Formula & Functional & Remark & Result \\
\hline
Zn2V2O7(021)/Si(110) interface & r2SCAN+rVV10 & - & W_sep 1.96 J m-2; closest atomic contact across the interface 1.68 Å; interfacial dipole energy 0.797 eV \\
Na(110)/CaB2O4(001) interface & r2SCAN+rVV10 & this method failed a lab check: work of separation & W_sep 0.259 J m-2 \\